First-principles data

At the DFT-r2SCAN level, Rb2Ti6O13 (C2/m) shows a gap slope with pressure of 20.1 meV/GPa, a calculated gap slope with log volume of -2.50 eV, a calculated least direct gap slope with log volume of -2.34 eV and a hydrostatic bulk modulus of 125 GPa.
At the DFT-r2SCAN level, Ag₂Cu₂S₄Ti (#121) shows a gap slope with pressure of 2.4 meV/GPa, a calculated gap slope with log volume of -0.16 eV, a calculated least direct gap slope with log volume of -0.96 eV and a hydrostatic bulk modulus of 64.4 GPa.
At the DFT-r2SCAN level, Cs2ZnH4 (Pnma) shows a gap slope with pressure of 60.5 meV/GPa, a calculated gap slope with log volume of -0.88 eV, a calculated least direct gap slope with log volume of -0.99 eV and a hydrostatic bulk modulus of 14.6 GPa.
At the r2SCAN+U+rVV10 level, CrI₃Rb (#15) shows a gap slope with pressure of -145 meV/GPa, a calculated gap slope with log volume of 2.20 eV, a calculated least direct gap slope with log volume of 1.71 eV, a log moment slope with log volume of 0.11 and a hydrostatic bulk modulus of 15.2 GPa.
According to DFT-r2SCAN, ZnBe2S3 (Fdd2) has a gap slope with pressure of -24.9 meV/GPa, a calculated gap slope with log volume of 2.25 eV, a calculated least direct gap slope with log volume of 2.25 eV and a hydrostatic bulk modulus of 90.3 GPa.
According to DFT-r2SCAN, F₆RuSr (#2) has a gap slope with pressure of -8.2 meV/GPa, a calculated gap slope with log volume of 0.42 eV, a calculated least direct gap slope with log volume of 0.13 eV, a log moment slope with log volume of 0.01 and a hydrostatic bulk modulus of 51.0 GPa.
According to DFT-r2SCAN, 6H-perovskite Ba₃InO₉Ru₂ has a gap slope with pressure of 14.9 meV/GPa, a calculated gap slope with log volume of -1.99 eV, a calculated least direct gap slope with log volume of -2.20 eV, a log moment slope with log volume of 0.11 and a hydrostatic bulk modulus of 134 GPa.
At the r2SCAN+rVV10 level, C₁₄H₁₀Br₂Cu₂N₄ (#15) shows a gap slope with pressure of -77.7 meV/GPa, a calculated gap slope with log volume of 0.70 eV, a calculated least direct gap slope with log volume of 0.70 eV and a hydrostatic bulk modulus of 9.1 GPa.
At the r2SCAN+U level, CuMn₂O₈P₂ (#2) shows a gap slope with pressure of -10.3 meV/GPa, a calculated gap slope with log volume of 0.85 eV, a calculated least direct gap slope with log volume of 1.19 eV, a log moment slope with log volume of 0.05 and a hydrostatic bulk modulus of 82.3 GPa.
At the r2SCAN+rVV10 level, AsLaTe (#62) shows a gap slope with pressure of -3.4 meV/GPa, a calculated gap slope with log volume of 0.22 eV, a calculated least direct gap slope with log volume of -0.40 eV and a hydrostatic bulk modulus of 63.5 GPa.
At the DFT-r2SCAN level, BaSr2O3 (P-3m1) shows a gap slope with pressure of -18.4 meV/GPa, a calculated gap slope with log volume of 1.59 eV, a calculated least direct gap slope with log volume of 1.59 eV and a hydrostatic bulk modulus of 86.4 GPa.
At the DFT-r2SCAN level, InMg₂N₄Ta (#121) shows a gap slope with pressure of 40.7 meV/GPa, a calculated gap slope with log volume of -5.68 eV, a calculated least direct gap slope with log volume of -4.21 eV and a hydrostatic bulk modulus of 140 GPa.